* AlN(10-10) with coadsorbed OH and H, one on each first-layer Al and N atom, respectively, Al atom (bonded to 3 Cl, and to O of the surface) of intact adsorbed AlCl3, θ = 1.08 nm⁻²: PBEsol ΔSCF on r2SCAN+rVV10 geometries (remark: not checked against measurements; the surface is metastable, as it has a lower form; a bond of the surface opens) Al 2p3/2 XPS peak shift in binding energy, referenced to Al with 3 bonded Cl neighbours in AlCl3 vapour -3.65 eV
* Al2O3 (amorphous, 7.2 surface F per nm²), surface Al atom (bonded to F and 3 O; 1.5 Å below the adsorbate-free surface's top heavy atom) beside reacted SiHCl3 (split into Cl2HSi (on O) and Cl (on Al)), θ = 0.90 nm⁻²: HSE06 ΔSCF on r2SCAN+rVV10 geometries (remark: its lab check passed, but had no case like this; one small patch, and a learned potential made the glass; the surface is metastable, as it has a lower form; other products may be lower) ΔEB(Al 2p3/2) relative to the substrate line -0.18 eV